DFT results

aqueous cleavage of the Ge-Si bond of Ge(OSiH3)2(SiH3)-SiH3 (a cluster model of SiGe under its native oxide) by HF, 3 further explicit waters, etchant at 1 mol/L, associative path
functional: r²SCAN-D4/SMD//B3LYP-D4
remark: this method missed its lab check; ωB97M-V's barriers for Ge and SiGe are far above those from measured etch rates
ΔG‡(25 °C, largest rise from reactants or any earlier minimum): 150.3 kJ mol⁻¹
log10(k_Eyring/s⁻¹) per bond at 25 °C with 1 mol/L etchant: -13.5